DFT results

HISS predicts that Sc replacing Ce (ScCe) in ceria (CeO₂) (Fm3̄m, cubic) (net spin 2 μB at charge +1 and 1 μB at charge 0) (remark: the same atoms are lower as another defect; such values missed their lab check) has a relaxation energy (charge +1, from the geometry of charge 0) of 1.01 eV, a Huang Rhys factor (charge +1, from the geometry of charge 0) of 30, an effective phonon energy (charge +1, along the +1/0 configuration coordinate) of 30 meV, a relaxation energy (charge 0, from the geometry of charge +1) of 1.57 eV, a Huang Rhys factor (charge 0, from the geometry of charge +1) of 48 and an effective phonon energy (charge 0, along the +1/0 configuration coordinate) of 31 meV. HSE predicts that interstitial Ca in alpha-quartz GeO2 (P3121) (in the lowest form on its migration path) (remark: not checked against measurements) has a relaxation volume (charge +2, Fermi level at the valence band top) of 14.8 Å³ and a relaxation volume (charge +2, Fermi level at the conduction band bottom) of 32.7 Å³. RPBE predicts that a single Hf adatom on bare tetragonal W2N(001), of the β-Mo2N type (remark: the same calculation in r2SCAN+rVV10 missed its lab check on barriers; the adatom is metastable, as it's lower once it enters or rearranges the surface; it may sink or react before it hops; the surface is metastable, as it has a lower form) has a hopping diffusion barrier in the easiest direction of 1.008 eV. r2SCAN + T-matrix gives Zn replacing C (ZnC) in 3C-silicon carbide (F4̄3m, cubic) (charge +4, Zn relaxed off the site, like an interstitial beside a vacancy) (remark: not checked against measurements; the defect's scattering is probably a little low; a charged defect's resonance can depend on the cell's size) a lowest resonant phonon-scattering frequency (sharp or broad, from the scattering phase shifts) of 3.4 THz. r2SCAN+rVV10 predicts that the ligand transfer Cl* + Si(CH3)3(NMe2) → NMe2* + SiCl(CH3)3, which hands NMe2 to a top Cu atom (originally bonded to 3 Cl) on CuCl(110) slab (1.60 nm² cell) (remark: not checked against measurements; the whole slab distorted, so it may not be the real surface) has an adsorption energy before reaction (negative if bound) of -0.99 eV, a reaction energy (from the separated reactants to the adsorbed products, before desorption) of 0.28 eV and a reaction energy (from the separated reactants to the separated products, in the surface's lowest form found) of 0.16 eV. PBEsol ΔSCF on r2SCAN geometries predicts that Ge replacing Cd (GeCd) in cadmium telluride (charge 0, atom: Cd with 4 Te at 2.84 Å, 4.7 Å from the defect) (remark: such values missed their lab check, which had only other elements) has a core-level Cd 3d binding-energy shift (relative to the perfect crystal) of 0.01 eV. PBEsol with a finer k-mesh on r2SCAN+rVV10 geometries predicts that a short-circuited Pt(111)/Hf₀.₅Zr₀.₅O₂(111)/Pt(111) capacitor with the film in the ferroelectric Pca2_1 phase (6 cation planes thick, ordered alloy, fcc Pt strained to fit the film, abrupt single-domain model, polarization counted from cubic fluorite, with W in place of all the outermost cations and 1 O added for each outermost cation at its top interface) (remark: not checked against measurements; an electrode reconstructed) has an energy difference between the polarities (polarized up minus down) of 0.03 J/m². PBEsol on rescaled r2SCAN geometries predicts that a pair of substitutional Ni and F atoms on the Cu sublattice of copper (Fm3̄m, cubic) (108-site supercell, 3.99 Å apart, on lattice sites 3.57 Å apart, sharing no host neighbours) (remark: the same calculation in r2SCAN missed its lab check on indium's pairs in Cu and Ag) has a binding energy (positive if they attract) of -0.006 eV. r²SCAN gives a Ga atom (bonded to 5 O; 3.59 Å from the defect) at an O vacancy (charge 0; the missing O was bonded to 2 In and 2 Ga; nearest metals Ga at 1.3 Å, In at 1.9 Å, In at 2.2 Å, Ga at 2.6 Å and Ga at 3.6 Å) in amorphous indium-gallium oxide (1:1 In:Ga) (remark: not checked against measurements; a learned potential made the glass; with the core hole its sign may differ) an initial-state Ga 1s binding-energy shift (relative to its element's mean in the defect-free film) of -0.41 eV and an initial-state Ga 1s binding-energy shift (relative to the same atom without the defect) of 0.01 eV. r²SCAN gives an O atom (bonded to 4 Zn at 1.92 to 2.00 Å) (the lower in coupling of 2 such) in amorphous gallium-zinc oxide (1:5 Ga:Zn) (defect-free, quenched sample 7) (remark: such values missed their lab check; a learned potential made the glass; the sign means little, as η is near 1) a quadrupole coupling C_Q of ¹⁷O of 2.12 MHz and a field-gradient asymmetry η of 0.97. DD-PBE0 on HSE06 geometries predicts that the P-Si pair (PIn–SiIn) in indium phosphide (charge +2, spin 1/2, about Cs symmetry, nucleus: In with 4 P at 2.55 to 2.62 Å, 6.15 Å from the atom with the most spin) (remark: the isotropic part lacks core polarization) has an isotropic ¹¹⁵In hyperfine coupling a of 110 MHz and an axial ¹¹⁵In hyperfine coupling b (A∥ = a + 2b) of 8.58 MHz. r2SCAN+rVV10 gives a free-standing (100) film of 6 cation layers cut from β (C2/m) Ga2O3 (indexed on a 12.2 × 3.0 × 5.8 Å cell, 2×1 cell, with 5 H2O taken up on each face per 35 Å² cell) (remark: the same calculation in HSE06 missed its lab check; some molecules are loosely bound and turn easily; sensitive to the arrangement of H; the k-mesh can miss a band edge) an ionisation energy (from the bulk band edge, face with the higher vacuum level) of 5.75 eV and an ionisation energy (from the bulk band edge, face with the lower vacuum level) of 5.70 eV. HSE gives an As dangling bond (backed by two Ga and one As) with O in place of the As near the interface of Al2O3 on As-terminated GaAs(001) (1.2 Å into the GaAs from interface 2, the lower As-terminated (001) face of GaAs against Al2O3) (remark: one site in one model; the defect moves or rebonds away from this site) a net spin moment (charge state +1) of 1 μB, a length of the O atom's shortest bond, to Al (charge state +1) of 1.727 Å, an intrinsic atomic orbital (IAO) charge of the O atom (charge state +1) of -0.85 e and a largest Hirshfeld spin of one atom, on As (charge state +1) of 0.59 μB. r2SCAN+rVV10 predicts that a 3-atom gold cluster supported on clean CoSi₂(111) with Si-Co-Si trilayer termination (lowest heaped or upright form) has a shortest Au-Au distance within the cluster of 2.61 Å, a shortest distance to a surface Si atom of 2.49 Å, a net Bader charge on the cluster of -0.74 e, a net Hirshfeld spin moment on the cluster of 0.0 μB and an adhesion energy against the free cluster frozen in this shape (positive if bound) of 6.55 eV. harmonic transition-state theory on optB88-vdW//rev-vdW-DF2 gives the reaction Al(CH3)2Cl* → Al(CH3)2* + Cl* on Al/Ni-terminated NiAl(110) precovered with 3.0 (EtCp) per nm² (1.64 nm² cell) (remark: the same calculation in rev-vdW-DF2 missed its lab check on clean surfaces' barriers; it may split as it lands; getting through the layer probably has a higher barrier; may be too fast, as any rise to the separated fragments isn't counted) a log10 of the forward rate constant in s⁻¹ (200 °C) of -1.4, a log10 of the forward rate constant in s⁻¹ (300 °C) of 0.8 and a log10 of the forward rate constant in s⁻¹ (400 °C) of 2.4. PBEsol on HSE06 geometries gives the Hf-S pair (HfSi–SO) in low quartz (silica) (charge +1, spin 1/2, about C1 symmetry, nucleus: O with 2 Si at 1.60 to 1.62 Å, 3.05 Å from the atom with the most spin, the lower in isotropic coupling's size of 2 such) an isotropic ¹⁷O hyperfine coupling a of -0.89 MHz, an axial ¹⁷O hyperfine coupling b (A∥ = a + 2b) of -5.44 MHz, a quadrupole coupling eQVzz/h of ¹⁷O of -4.96 MHz and a net spin on the atom (in its Voronoi cell) of 0.033 electrons. TASK gives V_O + N near the interface of a-HfO₂ on a-SiO₂ (5.5 Å into the amorphous HfO2 from interface 1) (remark: one site in one model; a metastable level in HSE06; includes a wider rearrangement of the stack; the same calculation in HSE06 missed its lab check) a transition level above valence band of amorphous HfO2 (+2/+1) of 1.57 eV. r2SCAN+rVV10//rev-vdW-DF2 gives the reaction Ir(hfac)* + O* → Ir* + CF3C(O)2CHC(CF3)O* on Ir(100) (hfac: hexafluoroacetylacetonate) (remark: this method puts whole depositions too far uphill) a reaction energy (each species adsorbed separately) of 0.54 eV. r2SCAN ΔSCF on HSE06 geometries predicts that an O atom (bonded to 3 Si at 1.74 to 1.97 Å; 2.3 Å from the defect's centre; 1.4 Å into the amorphous SiO2 from the interface at the N face (000-1) of GaN) at an O vacancy (charge 0; 2.7 Å into the amorphous SiO2 from the interface at the N face (000-1) of GaN) in a stack of SiO₂ on polar-face GaN (remark: atoms' shifts narrowly missed their lab check; one small model of the interface) has a core-level O 1s binding-energy shift (relative to the mean line inside the amorphous SiO2 without the defect) of 0.98 eV. rev-vdW-DF2 gives the reaction HfCp2Cl2* + Si* → HfCp2Cl* + SiCl* on Si-terminated HfSi(210) (axes b < c < a) (remark: this method missed its lab check; only an estimate, as no saddle converged) an activation barrier from the separately adsorbed reactants of 0.59 eV. LAK on r2SCAN geometries predicts that an O atom (bonded to 2 Ga; 3.41 Å from the defect) at interstitial H (charge -1; as a hydroxyl; nearest metals Ga at 2.5 Å, In at 2.7 Å, In at 2.8 Å, In at 3.0 Å and Ga at 3.0 Å) in amorphous indium gallium zinc oxide with an atomic ratio of In:Ga:Zn = 2:3:1 (remark: such values missed their lab check; a learned potential made the glass; it may ionize in a larger cell; metals trap two of the electrons, and in HSE06 such forms are almost never as stable as charge +1) has a quadrupole coupling C_Q of ¹⁷O of -5.35 MHz. HSE06 on r2SCAN geometries gives an O atom (bonded to 3 In and 1 Zn at 2.07 to 2.29 Å) in amorphous indium-zinc oxide (5:1 In:Zn) (defect-free, quenched sample 4) (remark: such values missed their lab check; a learned potential made the glass) a quadrupole coupling C_Q of ¹⁷O of 3.16 MHz. r²SCAN predicts that Sb on Ti's site in TiN (Fm-3m) has a Bader charge of Sb of 2.35 e, a magnetic moment of Sb of 0 μB and a shortest Sb-N distance of 2.12 Å. optB88-vdW//rev-vdW-DF2 gives (C5H5)Al(N(CH₃)₂)(a) → Al(N(CH₃)₂)(a) + C5H5(a) over Al/Ru-terminated RuAl(110) (remark: this method puts whole depositions too far uphill; an adsorbate's ring lies on the surface, and has nearly left its metal) a reaction energy (each species adsorbed separately) of -0.08 eV.